Simulation summary

1. Nb2Mo3WCr2N4 [I4mm]: SCAN+rVV10 (remark: doubtful: it includes the strain energy of another functional's geometry) energy of mixing from NbMo2CrN2 and NbW2CrN2 in the P4mm structure -3.919 meV/atom